Computed values

Compound & Space group & Method & Correlation contribution to the cohesive energy [eV per atom] \\
\hline
CaGe2O5 & P-1 & derived from AFQMC on cohesion (with the RPA's size correction) & 2.05 \\
Li2Al2SiO6 & C222 & derived from AFQMC on cohesion (with the RPA's size correction) & 1.65 \\
trigonal strontium magnesium nitride SrMg2N2 & P-3m1 & derived from AFQMC on cohesion (with the RPA's size correction) & 1.81 \\
K3SbS4 & I-43m & derived from AFQMC on cohesion (with the RPA's size correction) & 1.36 \\
cubic cadmium oxide CdO & Fm-3m & derived from AFQMC on cohesion (with the RPA's size correction) & 1.73 \\
orthorhombic NaGe2N3 & Cmc21 & derived from AFQMC on cohesion (with the RPA's size correction) & 2.13 \\
alpha-quartz GeO2 & P3121 & derived from AFQMC on cohesion (with the RPA's size correction) & 2.04 \\
trigonal GaSiO3 & P-31m & derived from AFQMC on cohesion (with the RPA's size correction) & 1.95 \\
rhombohedral lithium cadmium oxide Li2Cd2O3 & R-3m & derived from AFQMC on cohesion (with the RPA's size correction) & 1.57 \\
monoclinic Li3SbO4 & P2/c & derived from AFQMC on cohesion (with the RPA's size correction) & 1.84 \\
rhombohedral GaAlAsP & R3m & derived from AFQMC on cohesion (with the RPA's size correction) & 1.63 \\
tetragonal AgCuCdSiS4 & I-4 & derived from AFQMC on cohesion (with the RPA's size correction) & 1.62 \\